Calculated properties

1. intermetallic Ir2CoNi in C2/m, uniaxially strained by +1.5% along [100]: r²SCAN unit-cell edge length a 8.651 Å, b 2.643 Å, lattice parameter c 4.598 Å, calculated density 16.14 g/cm³, mean NN distance 2.605 Å, minimum distance from Ir to its nearest neighbors 2.601 Å